non-crystalline Al–La–Zr–O (20.3 at.% Al, 14.1 at.% La, 4.7 at.% Zr and 60.9 at.% O) by r2SCAN+rVV10 (remark: a learned potential made the glass) -> density (d) 4.776 g cm⁻³, elastic modulus 100 GPa, average coordination number of the cations 5.53, bond length (mean) 2.174 angstrom, ΔEf -3.49 eV/atom
non-crystalline Zr–Ta–Ti–Al–O (16.5 at.% Zr, 6.3 at.% Ta, 5.6 at.% Ti, 4.6 at.% Al and 66.9 at.% O) by r2SCAN meta-GGA (remark: a learned potential made the glass) -> total dielectric constant (electronic + ionic) 21.0